Calculated properties

B2 MgO | r2SCAN+rVV10 | net spin moment 0.0 μB per atom
AlLaO<sub>6</sub>Te (No. 149) | r2SCAN | E<sub>form</sub> -2.6 eV/atom
B<sub>6</sub>LaPt<sub>12</sub> (No. 36) | r2SCAN | mean atomic volume 14 Å³/atom
V2WO6 (P42/mnm) | r2SCAN+U | net spin moment 0.0 μB per atom